{"compound": "thermal atomic layer deposition of copper on Cu(111) from copper acetylacetonate (Cu(acac)2) and H2O2", "system": "doses: 10 Pa for 2 s then 100 Pa for 10 s, with 5 s purges, acac: acetylacetonate", "method": "a mean-field microkinetic model on RPBE//rev-vdW-DF2 (worse than guessing on published processes)", "remark": "this model missed its lab check; the precursor already loosens a ligand as it lands; the model has no sink for the precursor's carbon, so any that stays limits growth; saturation is unsure, as dense layers rebuild the surface; no growth of Cu; that may be false, as this functional puts deposition too far uphill", "net GPC (Cu, 100 °C) [atoms/nm²]": 0.00, "net GPC (Cu, 400 °C) [atoms/nm²]": 0.00}